Simulation summary

Formula; Symmetry; Method; Shear modulus [GPa]; Young's modulus [GPa]
Ba3Nb4O12; #229; r²SCAN; 115; 287
Ba2ZnS3; Pnma; r²SCAN; 27; 68
Ti20Mo4N23; #123; r²SCAN; 190; 471
Ba4Ni2Ir3In; P2/m; r²SCAN; 12; 31